First-principles data

Within PBEsol, BaEr₂CoO₅ (No. 71) is found to have a net magnetic moment of 0.90 μB per atom.